hydroxylated monoclinic HfO2(-111), with 2.3 terminal OH, 2.3 bridging OH and 2.3 H2O per nm², surface Hf atom (bonded to 6 O, and to O of the adsorbate; 1.9 Å below the adsorbate-free surface's top heavy atom) beside reacted acetic acid (split into C2H3O2 (on Hf) and H (on O)), coverage 0.76 per nm²; HSE06 ΔSCF on r2SCAN+rVV10 geometries (remark: its lab check passed, but had no case like this; other products may be lower; less sure for a transition metal in a compound); EB(Hf 4f7/2) − EB(substrate Hf 4f7/2): 0.20 eV
(101) face of alpha-cristobalite SiO₂ carrying 4.9 hydroxyls per square nanometre as single silanols, Hf atom (in C9H17HfN2; bonded to 2 N and 5 C, and to O of the surface) of the adsorbed product of the step O-H* + HfCp(NMe2)3 → O-Hf(C5H5)(NMe2)2* + HNMe2, coverage 0.61 per nm²; HSE06 ΔSCF on r2SCAN+rVV10 geometries (remark: not checked against measurements; the product may have lower forms; less sure for a transition metal in a compound); Hf 4f7/2 binding energy shift with respect to Hf coordinated by 3 N and 5 C in gas-phase CpHf(NMe2)3: 0.89 eV